Simulation summary

At the PBEsol on HSE06 geometries level, Hf on La's site next to a vacancy of O in hexagonal La2O3 (space group P-3m1) (charge 0, spin 1/2, on the O site with 4 La at a mean 2.39 Å, about Cs symmetry, nucleus: La with 7 O at 2.36 to 2.70 Å, 3.76 Å from the atom with the most spin) (remark: hardly checked against measurements for such a metal; this charge is never the stable one; the orbital term is left out, and may be large; the isotropic part lacks core polarization) shows an isotropic hyperfine constant a_iso of ¹³⁹La of 13.7 MHz and a lanthanum-139 axial hyperfine parameter b (with A∥ = a + 2b) of 1.75 MHz.